{"compound": "monoclinic NbWS4", "space_group": "Pm", "method": "r²SCAN+rVV10", "energy of formation [eV/atom]": -1.1}
{"compound": "monoclinic Mg2Ga2O5", "space_group": "C2/m", "method": "r2SCAN", "energy of formation [eV/atom]": -2.5}